Simulation summary

Q: What does RPBE//rev-vdW-DF2 give for the reaction Ru(cymene)(tmm)* + O* → Ru(cymene)* + CH2C(CH2)CH2O* on Ru(0001) (cymene: p-cymene, tmm: trimethylenemethane) (remark: this method puts whole depositions too far uphill)?
A: The reaction energy (each species adsorbed separately) is -1.97 eV.

Q: What does rev-vdW-DF2 give for the splitting of surface-bound BF into adsorbed boron and fluorine atoms on Rh(111) (remark: not checked against measurements)?
A: The reaction energy (each species adsorbed separately) is 2.02 eV.

Task: estimate the r2SCAN+rVV10//rev-vdW-DF2 result for the reaction Mo(N(CH3)2)2* + O* → Mo(CH3NCH2)(N(CH3)2)* + OH* on Mo(321) (remark: this method puts whole depositions too far uphill).
Answer: reaction energy (each species adsorbed separately) -0.15 eV

Q: What does optB88-vdW//rev-vdW-DF2 give for the surface reaction SiHF3_ads → SiF3_ads + H_ads on NiSi(010) terminated by both Ni and Si atoms (axis convention b < a < c) (remark: not checked against measurements)?
A: The reaction energy (each species adsorbed separately) is -0.71 eV.

Q: What does rev-vdW-DF2//r2SCAN+rVV10 give for the reaction O-[C5H13O2Si]* + Hf(NMe2)4 → O-Hf(NMe2)3* + [C5H13O2Si]NMe2 (Hf(NMe2)4 = tetrakis(dimethylamido)hafnium) at a full inhibitor layer of trimethoxy(propyl)silane (bound by Si(nPr)(OMe)3 + H* → SiC5H13O2* + CH4O; 1.6 per nm²), less one molecule per cell, on non-crystalline Ta2O5 with 4.7 surface OH groups per square nanometer (lateral cell area: 1.27 nm²) (remark: not checked against measurements; one patch of a glass that a learned potential made; other bonds change too; the slab has a lower form)?
A: The reaction energy (from the separated reactants to the adsorbed products) is 0.29 eV and the reaction energy (from the separated reactants to the separated products) is -1.34 eV.

Task: estimate the ωB97M-V//r2SCAN+rVV10 result for the reaction Ru(dmbd)(CO)3 → Ru(dmbd)(CO)2* + CO (Ru(dmbd)(CO)3 = tricarbonyl(2,3-dimethylbutadiene)ruthenium) on AlN(0001) with θ(NH2) = 0.75 and θ(NH3) = 0.25 per top-layer Al atom (lateral cell area: 1.00 nm²) (remark: not checked against measurements; the polar slab has an unscreened field).
Answer: reaction energy (from the separated reactants to the adsorbed products) 0.34 eV, reaction energy (from the separated reactants to the separated products) 0.56 eV, reaction energy (from the separated reactants to the separated products, with the surface annealed) 0.31 eV and desorption energy of the gaseous product 0.22 eV

Task: estimate the optB88-vdW//rev-vdW-DF2 result for the reaction Ir(CH2CHCH2)(CO)3* + H* → Ir(CO)3* + CH3CHCH2* on Ir(111) (remark: this method puts whole depositions too far uphill; a bond is so stretched that an adsorbate may be little more than its pieces; a ligand is bound by another atom than usual).
Answer: reaction energy (each species adsorbed separately) -0.21 eV

Q: What does RPBE//r2SCAN+rVV10 give for the etch step (*Ge)SiF3 + H(g) → *Ge• + SiHF3(g) (H• breaking the last Si-Ge back bond, from the Si side; once the site has reacted with 2 F2) on (100)-(2×1) Si0.5Ge0.5 with one F on each dimer atom (one Si at the site coordinated before the step to F at 1.56, 1.59 and 1.59 Å and Ge at 2.36 Å, 1.22 nm² simulation cell) (remark: not checked against measurements; its electronic state is in doubt; one random arrangement of the alloy)?
A: The reaction energy (from the separated reactants to the adsorbed products, before desorption) is -2.40 eV and the desorption energy of the gaseous product is -0.21 eV.

Q: What does optB88-vdW//rev-vdW-DF2 give for the elementary step CH3O* → HCHO* + H* at the Al/Sc-terminated (111) surface of Al3Sc (remark: not checked against measurements)?
A: The reaction energy (each species adsorbed separately) is 0.29 eV.

Q: What does r2SCAN+rVV10 give for the reaction O-H* + (O)2Hf(NMe2)2* → (O)3Hf(NMe2)* + HNMe2 (later ligand exchange; following O-H* + Hf(NMe2)4 → O-Hf(NMe2)3* + HNMe2 and then O-H* + O-Hf(NMe2)3* → (O)2Hf(NMe2)2* + HNMe2; the grafted Hf is bonded to four O of the surface) on m-HfO2(-111) surface with mixed hydroxylation, 2.3 bridging and 2.3 terminal OH per nm² (1.31 nm² slab cell) (remark: not checked against measurements; the initial surface has a lower form)?
A: The reaction energy (to the separated products, at the best site found) is 0.95 eV.

Task: estimate the r2SCAN+rVV10 result for the reaction ZrCl4 → ZrCl3* + Cl* at a full inhibitor layer of butanethiol (bound by BuSH → C4H9S* + ½ H2; 5.6 per nm²), less one molecule per cell, on bare TiN(100) (1.78 nm² cell) (remark: not checked against measurements; other bonds change too; the inhibitors move aside, over an unknown barrier; the reference layer relaxed to a lower form).
Answer: reaction energy (from the separated reactants to the adsorbed products) -0.76 eV

Task: estimate the ωB97M-V//r2SCAN+rVV10 result for the ligand transfer F* + Zn(C2H5)2 → C2H5* + ZnF(C2H5), which hands C2H5 to a top Ga atom (originally bonded to 3 F and 2 O) on fluorinated β-Ga2O3(010), with 11.6 F per nm² (1.37 nm² cell) (remark: not checked against measurements; the surface is metastable, as it has a lower form).
Answer: reaction energy (from the separated reactants to the separated products, in the surface's lowest form found) -0.26 eV

Q: What does RPBE//r2SCAN+rVV10 give for the reaction O-H* + O-MoF5* → (O)2MoF4* + HF (later ligand exchange; following O-H* + MoF6 → O-MoF5* + HF; the grafted Mo is bonded to one O and one OH of the surface) on non-crystalline InGaZnO4 with 6.9 surface OH per nm² (1.16 nm² slab cell) (remark: not checked against measurements; one patch of a glass that a learned potential made)?
A: The reaction energy (to the separated products) is 0.30 eV, the reaction energy (to the separated products, at the best site found) is -0.22 eV, the reaction energy (to the adsorbed products, before desorption) is 0.16 eV and the desorption energy of the gaseous product is 0.15 eV.

Task: estimate the rev-vdW-DF2 result for the H-elimination step cyclo[CCHCHCHCH]* → cyclo[CCCHCHCH]* + H* on an IrAl(110) slab with Al/Ir termination (remark: not checked against measurements).
Answer: reaction energy (each species adsorbed separately) -0.34 eV

Task: estimate the r2SCAN+rVV10 result for the etch step (*Si)GeCl3 + Cl(g) → *Si• + GeCl4(g) (Cl• breaking the last Ge-Si back bond, from the Ge side) on Si(111), with one H on each top Si atom (1.15 nm² cell) (remark: not checked against measurements; its electronic state is in doubt; without the halogen atom's spin-orbit coupling).
Answer: reaction energy (from the separated reactants to the adsorbed products, before desorption) -1.27 eV

Q: What does r2SCAN+rVV10//rev-vdW-DF2 give for the elementary step CCN* → CN* + C* on NiSi2(111) with Si termination (remark: not checked against measurements)?
A: The reaction energy (each species adsorbed separately) is 1.45 eV.

Q: What does ωB97M-V//r2SCAN+rVV10 give for the reaction O-H* + Ru(dmpd)2 → O-Ru(dmpd)* + Hdmpd (Ru(dmpd)2 = bis(2,4-dimethylpentadienyl)ruthenium) at a full inhibitor layer of acetic acid (bound by AcOH + OH* → C2H3O2* + H2O; 3.4 per nm²), less one molecule per cell, on non-crystalline SiO2 with 4.1 surface OH groups per square nanometer (lateral cell area: 1.45 nm²) (remark: not checked against measurements; a spectator ligand has slipped on or left its metal; one patch of a glass that a learned potential made; the slab has a lower form)?
A: The reaction energy (from the separated reactants to the adsorbed products) is 0.51 eV.

Q: What does RPBE//rev-vdW-DF2 give for the reaction C2H2* → 2 CH* on Si-terminated tetragonal MoSi2(112) precovered with 7.3 Si per nm² (1.24 nm² cell) (remark: not checked against measurements; the surface itself rearranges; the layer rearranges into a lower form than its reference; the search may have missed a lower arrangement of the layer)?
A: The reaction energy (each species adsorbed separately) is 0.51 eV.

Q: What does rev-vdW-DF2//r2SCAN+rVV10 give for the etch step (*N)2HfF2 + HCl(g) → (*N)HfClF2 + *NH (HCl breaking the Hf-N back bond; once the site has reacted with 1 HF; Hf in place of the reacting Si atom; the site also has a dative bond to *NH; the site also has a dative bond to *NH2) on β-Si3N4(0001) surface with 6.0 NH2 groups and 6.0 NH groups per nm² (periodic slab with a lateral area of 1.50 nm²) (remark: not checked against measurements; other bonds change too)?
A: The reaction energy (from the separated reactants to the product, at the best site found) is -1.16 eV.

Q: What does optB88-vdW//rev-vdW-DF2 give for AlH2F(a) → AlH2(a) + F(a) on the Al-terminated (100) face of RuAl (remark: this method puts whole depositions too far uphill)?
A: The reaction energy (each species adsorbed separately) is 0.29 eV.

Q: What does r2SCAN+rVV10 give for the etch step HBr(g) → Br (on 1 Ga) + H (on 1 N) (HBr splitting its H-Br bond, starting over Ga and N) on (10-10) face of GaN with no preadsorbed species (periodic slab with a lateral area of 0.99 nm²) (remark: not checked against measurements)?
A: The reaction energy (from the separated reactants to the product) is -3.30 eV.

Task: estimate the RPBE//rev-vdW-DF2 result for the reaction Si2* → 2 Si* on Ru/Si-terminated CsCl-type RuSi(110) (remark: not checked against measurements).
Answer: reaction energy (each species adsorbed separately) 0.37 eV

Q: What does rev-vdW-DF2 on r2SCAN+rVV10 geometries give for the reaction Si-C + H2 → Si-H + H-C of one molecule with one Si-C bond in organosilicate glass (SiCOH) with CH2 as a quarter of its bridges (modelled as Si32C16O48H32) (at one 1.87 Å bond picked as typical, with the attacked Si bonded to 1 O and 3 C, and the leaving C to 2 H and 2 Si at angles of 109°, 110° and 116° to the bond) (remark: the same calculation in r2SCAN+rVV10 missed its lab check on reaction energies; the glass is a bond-switching model)?
A: The reaction energy (from the free gas and the empty glass, negative if favourable) is 0.34 eV.

Q: What does RPBE//rev-vdW-DF2 give for the reaction Al(CH3CH(CH2)CH3)2(acac)* → Al(CH3CH(CH2)CH3)2* + acac* on Al/Co-terminated CoAl(110) (acac: acetylacetonate) (remark: this method puts whole depositions too far uphill)?
A: The reaction energy (each species adsorbed separately) is 0.36 eV.

Q: What does r2SCAN+rVV10//rev-vdW-DF2 give for the surface reaction Hf(N(CH3)2)(NH)(ads) → Hf(NH)(ads) + N(CH3)2(ads) on HfN(100), Hf/N-terminated (remark: this method puts whole depositions too far uphill; the program warned about an electronic state)?
A: The reaction energy (each species adsorbed separately) is 1.16 eV.

Task: estimate the HSE06-D3(BJ)//r2SCAN+rVV10 result for the reaction MoCl5 → MoCl4* + Cl* at a full inhibitor layer of butylsilane (bound by SiH3(nBu) + H* → SiC4H11* + H2; 2.7 per nm²) on non-crystalline Al2O3 with 7.2 surface OH groups per square nanometer (lateral cell area: 1.11 nm²) (remark: not checked against measurements; one patch of a glass that a learned potential made; the slab has a lower form).
Answer: reaction energy (from the separated reactants to the adsorbed products) -0.88 eV

Q: What does r2SCAN+rVV10//rev-vdW-DF2 give for the reaction WF2* → WF* + F* on W(110) (remark: this method puts whole depositions too far uphill)?
A: The reaction energy (each species adsorbed separately) is 0.23 eV.

Q: What does r2SCAN+rVV10 give for the reaction H* + H* → H2(g) (recombinative desorption) at the two atoms of one dimer (Si-H and Ge-H) on otherwise clean Si0.75Ge0.25(001)-2×1, strained to the lattice of Si (−1.0%) (2.36 nm² cell) (remark: not checked against measurements; one random arrangement of the alloy; other bonds change too; the surface rearranged as it relaxed)?
A: The reaction energy (to the separated products) is 1.59 eV, the reaction energy (to the adsorbed products, before desorption) is 1.53 eV and the desorption energy of the gaseous product is 0.06 eV.

Q: What does HSE06-D3(BJ)//r2SCAN+rVV10 give for the reaction SiMe3(NMe2) → SiMe3* + NMe2* (SiMe3(NMe2) = (dimethylamino)trimethylsilane) on OH-covered wurtzite CoO(0001) (5.7 bridging OH/nm²) as a model for the native oxide on Co (lateral cell area: 1.40 nm²) (remark: not checked against measurements)?
A: The reaction energy (from the separated reactants to the adsorbed products) is -0.77 eV.

Q: What does rev-vdW-DF2 give for the bond-breaking step Al(CH3CH(CH2)CH3)F2_ads → Al(CH3CH(CH2)CH3)F_ads + F_ads on the Al/Ni-terminated NiAl(110) slab (remark: this method puts whole depositions too far uphill)?
A: The reaction energy (each species adsorbed separately) is 0.75 eV.

Q: What does rev-vdW-DF2 give for the surface reaction SiH2F* → SiHF* + H* on the Ni-terminated δ-Ni2Si(100) surface (axes b < a < c) (remark: not checked against measurements)?
A: The reaction energy (each species adsorbed separately) is 0.32 eV.

Task: estimate the r2SCAN on r2SCAN+rVV10 geometries result for the reaction Si-O + HBr → Si-Br + H-O of one molecule with one Si-O bond in methyl-terminated OSG (SiCOH) with Me/Si ≈ 0.67 (Si27C18O45H54 cell) (averaged over 3 representative bonds) (remark: the same calculation in r2SCAN+rVV10 missed its lab check on reaction energies; the glass is a bond-switching model).
Answer: reaction energy (from the free gas and the empty glass, negative if favourable) 0.84 eV